Calculated properties

clean Mo(110), band of the symmetric C-H stretch of CH3 bonded to O (one mode per cell) at the reacting site before the step OMe* → O* + CH3* (earlier: OMe is adsorbed alone), slab model with a cell area of 1.1 nm²; r2SCAN+rVV10 (remark: such values missed their lab check in r2SCAN+rVV10); ω_harm 2999 1/cm; ν_anh (Morse estimate) 2868 1/cm; vibrational wavenumber in the harmonic approximation with hydrogen exchanged for deuterium 2144 1/cm
otherwise H-covered diamond(111), reaction CH3* + H* → CH4(g) (recombinative desorption) at two neighbouring top atoms (C-CH3 and C-H), 0.88 nm² cell; r2SCAN+rVV10; ΔZPE‡ -0.32 eV; ZPVE correction to the reaction energy to the separated products -0.22 eV
gas-phase ligand exchange Hf(N(CH3)2)3Cp + AlH3 → HfH(N(CH3)2)3 + AlH2Cp; transition-state theory with Eckart tunneling on PBE0-D3(BJ)//ωB97X-D3(BJ) (remark: not checked against measurements; in ωB97M-V at 300 °C it's limited by the products' separation, so only an upper bound; overstated, as the saddle lies below the reactants; the pair may be trapped as a complex); log10(k_∞/cm³ molecule⁻¹ s⁻¹) at 100 °C -18.5; log10(k_∞/cm³ molecule⁻¹ s⁻¹) at 200 °C -16.1; log10(k_∞/cm³ molecule⁻¹ s⁻¹) at 300 °C -14.6; log10(k_∞/cm³ molecule⁻¹ s⁻¹) at 400 °C -13.6
OH-terminated α-Al2O3(0001) with 15.3 bridging OH nm⁻², band of the Al-O stretch of OH bonded to two Al and Hf (one mode per cell) at the reacting site before the step O-HfCl3* + H2O → O-HfCl2(OH)* + HCl (earlier: HfCl4 binds at O-H and loses Cl as HCl), slab model with a cell area of 1.4 nm²; rev-vdW-DF2 (remark: not checked against measurements; less sure, as it couples to atoms that were held); I_IR per cell (E ⊥ surface) 10 km/mol
Ir-for-Zr substitution in amorphous ZrB2, site average; PBEsol on r2SCAN geometries (remark: not checked against measurements; a learned potential made the glass; some hops don't start from their lowest state; some hops differ from the host atom's; sites were chosen for an easy hop of the host's atom); E_b(solute–V_Zr), neighbouring pair, positive for attraction 0.15 eV; vacancy-hop activation energy relative to Zr self-diffusion (migration barrier difference minus binding energy) 0.23 eV
gas-phase ligand exchange between WO(C2H5)F3 and Zn(C2H5)2 to form WO(C2H5)2F2 and Zn(C2H5)F; PW6B95-D3(BJ)//ωB97X-D3(BJ) (remark: not checked against measurements); heat of reaction ΔH at 298 K 18.2 kJ/mol
magnesium monoxide (#225), Na_Mg-Na_Mg complex, charge -1, spin 1/2, about C2v symmetry, nucleus: Mg with 6 O at 2.07 to 2.19 Å, 4.49 Å from the atom with the most spin, mean of 2 alike; PBEsol on HSE06 geometries (remark: HSE06, which gave the structure, may spread the hole too far; the isotropic part lacks core polarization); ²⁵Mg isotropic hyperfine coupling constant 0.72 MHz; axial component b of the ²⁵Mg hyperfine tensor (A_∥ = A_iso + 2b) -0.16 MHz
non-crystalline In–Ga–Zn oxide with [In]:[Ga]:[Zn] = 2:1:2, Zn atom (neighbours O at 1.90, 1.96 and 1.97 Å; H at 1.70 Å; nearest metal Zn at 2.66 Å; 1.7 Å from the defect) at an O vacancy with one H 2.3 Å away (charge -1; as H on metal; the missing O was bonded to 2 In and 1 Zn; the metals nearest to the vacant site are In at 1.6 Å, In at 1.8 Å, Zn at 2.3 Å, Zn at 2.8 Å and Zn at 3.3 Å); DFT (r2SCAN) (remark: not checked against measurements; a learned potential made the glass; metals trap two of the electrons, and in HSE06 such forms are almost never as stable as charge +1; without the cell's charged background, about 0.2 eV higher per unit of positive charge; with the core hole its sign may differ); initial-state Zn 1s core-level binding energy shift relative to the Zn average in the defect-free film 0.38 eV; initial-state ΔBE(Zn 1s) vs. the same atom without the defect 0.36 eV
amorphous Si3N4 with NH2 and NH surface densities of 4.3 and 4.3 nm⁻², etch step (*N)2(*NH)Si(OH) + H2O(g) + H2O(g) → (*N)(*NH)Si(OH)2 + *NH + H2O(g) (H2O breaking the Si-N back bond (to *N), with a second H2O as the proton's relay), at the Si atom initially bonded to one O (1.64 Å) and three N (1.71, 1.79, 1.86 Å), 1.86 Å bond cleaved, 1.16 nm² surface cell; r2SCAN+rVV10 (remark: its edge-sharing tetrahedra may be unusually reactive; one patch of a glass that a learned potential made; one site of one small amorphous model; the surface is metastable, as it has a lower form); E_HOMO of the reacted slab (E_vac = 0, any gas product removed) -4.63 eV; slab LUMO energy vs. vacuum after reaction, with any gas-phase product removed -0.79 eV; change in perpendicular dipole moment per cell from the starting surface to the end of the step (positive towards the vacuum, any evolved gas removed) 0.06 e Å
C2H5/Ir(111) with 3.1 acac nm⁻² preadsorbed, 1.61 nm² cell, acac: acetylacetonate; r2SCAN+rVV10//rev-vdW-DF2 (remark: the same calculation in rev-vdW-DF2 missed its lab check on clean surfaces; the layer rearranges into a higher form than its reference, and a lower one may exist; the layer has a lower arrangement that the search missed; the search may have missed a lower arrangement of the layer); formation energy w.r.t. CH4(g) + H2(g) 1.45 eV
interstitial O in amorphous In-Zn oxide (In:Zn = 1:2), mean over sites; HSE06 (relaxed in HSE06) (remark: a learned potential made the glass; not checked against measurements; it may sooner change its charge at some sites; a lower hop is often missed); lowest single-hop barrier (charge -2, the spare oxide ion moves on) 0.80 eV
second transition state in the aqueous oxidation of the Si-C bond of Si(OH)2F-CH3 (a cluster model of a low-k organosilicate) by peracetic acid, 3 further explicit waters, etchant at 1 mol/L, multistep oxidation; at this point: C-O forms, Si-C breaks and O-O breaks; ωB97M-V/SMD//B3LYP-D4 (remark: probably too high, as this functional overestimates saddles with a long O-O bond); Wiberg bond index of the Si–C bond to the leaving group 0.51; IAO atomic charge at the Si centre 1.88 e; IAO charge on the leaving C -0.76 e
Si diffusion along the Σ13 (510)[001] symmetric tilt grain boundary in fcc Al; DFT (r2SCAN) (remark: this method missed its lab check); E_m of the Si–vacancy complex on Al sites, ∥ [001] 0.51 eV; E_m of the Si–vacancy complex on Al sites, ∥ [1-50] 1.27 eV
a (001) superlattice of anatase TiO2 and GeO2, 1 and 1 cation planes in turn, stress-free, space group I-4m2, the ideal anatase cell's axes a ≤ b; DFT-PBEsol (remark: the same calculation in r2SCAN+rVV10 missed its lab check); soft-mode share of the a-axis lattice permittivity 0.53; soft-mode fraction of the ionic dielectric constant along b 0.53
H loss from adsorbed SiH3Cl to give SiH2Cl* and H* on the Co/Si termination of CoSi(100) after preadsorption of 3.4 CH2CHCH2/nm², periodic surface cell of 1.17 square nanometres; harmonic transition-state theory on r2SCAN+rVV10//rev-vdW-DF2 (remark: the same calculation in rev-vdW-DF2 missed its lab check on clean surfaces' barriers; the layer rearranges into a higher form than its reference, and a lower one may exist; it may split as it lands; the slab's lower magnetic state isn't used); log10 of the forward rate constant in s⁻¹ at 200 °C 11.6; log10 of the forward rate constant in s⁻¹ at 300 °C 11.9; log10 of the forward rate constant in s⁻¹ at 400 °C 12.0
[Zr(C3H3O4)(OH)(H2O)4]²⁺(aq) ⇌ [Zr(C3H2O4)(OH)(H2O)4]⁺(aq) + H⁺(aq), ligand, in any protonation state: malonate; ωB97M-V/SMD//B3LYP-D4 with no outer waters and a literature proton hydration energy (remark: this method missed its lab check; the method's mean absolute error on like measurements is 4.1 log units); pKa value at 25 °C -6.0; standard molar Gibbs energy of reaction at 25 °C -34.0 kJ/mol
clean GaN(10-10), Mo atom (bonded to 6 F, and to N of the surface) of intact adsorbed MoF6, adsorbate coverage of 1.01 per nm²; r2SCAN on r2SCAN+rVV10 geometries; Q_Bader of Mo (ground state) 2.92 e
copper (#225), (100) cleavage through a layer of substitutional Ir on Cu sites, Ir areal density 3.92 nm⁻², i.e. 1 per 4 in-plane primitive cells, uncharged cell, interlayer spacing 1.79 Å at the cut; DFT (r2SCAN) (remark: this method missed its lab check); segregation energy per Ir atom from the bulk to the relaxed fracture surface (negative for an embrittler) 0.61 eV; relative change in relaxed W_sep vs. the pure crystal 10.9 %
monoclinic hafnium(IV) oxide (#14), Cu_i-La_Hf complex, charge -1, spin 1/2, about C1 symmetry, nucleus: Hf with 7 O at 2.10 to 2.26 Å and 1 Cu at 2.69 Å, 2.69 Å from the atom with the most spin; r2SCAN on HSE06 geometries (remark: hardly checked against measurements for such a metal; this charge is never the stable one; the orbital term is left out, and may be large; the isotropic part lacks core polarization); ¹⁷⁷Hf Fermi contact hyperfine interaction -3.94 MHz; ¹⁷⁷Hf anisotropic hyperfine parameter b (A∥ = a + 2b) 3.33 MHz
a shorted capacitor of wurtzite ZnO (0001) between Ti-ended TiC(111) electrodes, 8 cation planes thick, rock-salt TiC strained to fit the film, single domain; r2SCAN+rVV10 (remark: this method missed its lab check; the electrode is strained by up to 5.7%; an interface reacted; sensitive to the k-mesh; a band edge is near the Fermi level in r2SCAN+rVV10, so carriers may spill into the film; includes any change in the interface's bonding); n-type SBH difference between polarization states (away from minus toward the electrode) -1.63 eV; effective screening length λ_eff -0.077 Å
HI adsorbed on Si-terminated TaSi2(10-12) precovered with 7.9 Si per nm², 1.53 nm² cell; rev-vdW-DF2 (remark: this method missed its lab check on clean surfaces); binding energy to the surface (negative if bound) -0.38 eV; change in adsorption energy relative to the clean surface (positive = weaker binding) -0.04 eV
gas-phase ligand exchange between NbI5 and SiCl4 to form NbClI4 and SiCl3I; CCSD(T)//ωB97X-D3(BJ) (remark: not checked against measurements); heat of reaction ΔH at 298 K 17.4 kJ/mol
breaking of the Si-O bond in a cluster model of SiO2, Si(OSiH3)(OH)2-OSiH3, on reaction with F⁻ in the aqueous phase, 4 added explicit waters, c(etchant) = 1 mol/L, along the associative path; ωB97M-V/SMD//B3LYP-D4 (remark: this method missed its lab check); reactant-complex free energy at 25 °C, referenced to the free reactants 11.8 kJ/mol; G(TS1) − G(separated reactants) for Si–F formation at 25 °C 34.9 kJ/mol; Gibbs free energy of the intermediate (adduct) relative to the separated reactants at 25 °C 20.7 kJ/mol; ΔG of TS2 vs. separated reactants (Si–O cleavage, 25 °C) 59.4 kJ/mol; Gibbs free energy of the product complex relative to the separated reactants at 25 °C 27.7 kJ/mol
reactant complex of the gas-phase reaction Al(CH3CH(CH3)O)(CH3)2 + SiCl(OSiH3)3 → Al(CH3CH(CH3)O)(CH3)Cl + Si(CH3)(OSiH3)3, singlet; second reactant: a molecular model of a chloride; surface modeled: silica; PBE0-D3(BJ)//ωB97X-D3(BJ) (remark: not checked against measurements); ΔH(298 K) relative to separated reactants -97.4 kJ/mol